Simulation summary

| formula | space group | functional | energy of mixing from BP and BSb in the F-43m structure [meV/atom] |
|---|---|---|---|
| B4SbP3 | No. 215 | PET-MAD-S 1.6+D3(BJ) (machine-learned potential) | 125.2 |